| Formula | Space group | Case | Method | Remark | Result |
|---|---|---|---|---|---|
| α-GaN | - | point defect Nᵢ, charge +2, spin 1/2, about C1 symmetry, nucleus: N with 1 N at 1.18 Å and 2 Ga at 2.12 to 2.17 Å, part of the defect and with the most spin | r2SCAN on HSE06 geometries | in a test radical the isotropic part was over 25% off the all-electron value | ¹⁴N Fermi contact hyperfine constant 30.2 MHz; nitrogen-14 anisotropic hyperfine parameter (A∥ − a)/2 31.1 MHz |
| β-Si₃N₄ | - | point defect Taᵢ, charge +3, spin 1, about S6 symmetry, nucleus: N with 3 Si at 1.69 to 1.74 Å, 4.47 Å from the atom with the most spin, mean of 6 alike | DD-PBE0 on HSE06 geometries | - | ¹⁴N Fermi contact hyperfine constant 0.58 MHz; nitrogen-14 anisotropic hyperfine parameter (A∥ − a)/2 0.15 MHz; e²Qq/h (¹⁴N) -2.41 MHz; net unpaired spin inside the atomic Voronoi polyhedron 0.003 electrons |
| sinoite (Si₂N₂O) | - | point defect Ti_Si, charge -1, spin 1/2, about C1 symmetry, nucleus: N with 2 Si at 1.67 Å and 1 Ti at 1.97 Å, 1.97 Å from the atom with the most spin | DD-PBE0 on HSE06 geometries | - | ¹⁴N Fermi contact hyperfine constant -5.18 MHz; nitrogen-14 anisotropic hyperfine parameter (A∥ − a)/2 0.87 MHz; e²Qq/h (¹⁴N) 1.15 MHz; net unpaired spin inside the atomic Voronoi polyhedron 0.024 electrons |
| w-AlN | - | point defect Cᵢ, charge +3, spin 1/2, about C3v symmetry, nucleus: N with 1 C at 1.47 Å and 3 Al at 1.94 to 2.01 Å, 1.47 Å from the atom with the most spin, mean of 3 alike | PBEsol on HSE06 geometries | this charge is never the stable one; a lower, rearranged state exists | ¹⁴N Fermi contact hyperfine constant 8.17 MHz; nitrogen-14 anisotropic hyperfine parameter (A∥ − a)/2 4.65 MHz; e²Qq/h (¹⁴N) 3.22 MHz; net unpaired spin inside the atomic Voronoi polyhedron 0.092 electrons |
| c-BN | - | point defect C_B, charge 0, spin 1/2, about C3v symmetry, nucleus: N with 1 C at 1.46 Å and 3 B at 1.56 to 1.60 Å, 1.46 Å from the atom with the most spin, mean of 3 alike | DD-PBE0 on HSE06 geometries | this charge is never the stable one | ¹⁴N Fermi contact hyperfine constant -4.65 MHz; nitrogen-14 anisotropic hyperfine parameter (A∥ − a)/2 0.91 MHz; e²Qq/h (¹⁴N) 2.33 MHz; net unpaired spin inside the atomic Voronoi polyhedron 0.005 electrons |
| α-quartz SiO₂ | No. 154 | (N_O + C_O) complex, charge 0, spin 1/2, about C1 symmetry, nucleus: N with 1 C at 1.45 Å and 2 Si at 1.75 to 1.76 Å, part of the defect, 1.45 Å from the atom with the most spin | DD-PBE0 on HSE06 geometries | - | ¹⁴N Fermi contact hyperfine constant 6.38 MHz; nitrogen-14 anisotropic hyperfine parameter (A∥ − a)/2 9.20 MHz; e²Qq/h (¹⁴N) 3.13 MHz; net unpaired spin inside the atomic Voronoi polyhedron 0.162 electrons |
| bixbyite In₂O₃ | - | (N_O + N_O) complex, charge +3, spin 1/2, about C1 symmetry, nucleus: N with 1 N at 1.18 Å and 2 In at 2.40 to 2.45 Å, part of the defect and with the most spin | r2SCAN on HSE06 geometries | in a test radical the isotropic part was over 25% off the all-electron value | ¹⁴N Fermi contact hyperfine constant 17.2 MHz; nitrogen-14 anisotropic hyperfine parameter (A∥ − a)/2 23.9 MHz |
| monoclinic ZnGaInO₄ | No. 10 | (N_O + Li_Zn) complex, Ga and Zn ordered in rows, charge +1, spin 1/2, on the O site with 2 Ga and 2 Zn at a mean 2.03 Å, about C1 symmetry, nucleus: N with 1 O at 1.35 Å and 2 Ga at 1.90 to 2.10 Å, part of the defect and with the most spin | DD-PBE0 on HSE06 geometries | this charge is never the stable one | ¹⁴N Fermi contact hyperfine constant 20.4 MHz; nitrogen-14 anisotropic hyperfine parameter (A∥ − a)/2 27.4 MHz; e²Qq/h (¹⁴N) -4.70 MHz; net unpaired spin inside the atomic Voronoi polyhedron 0.517 electrons |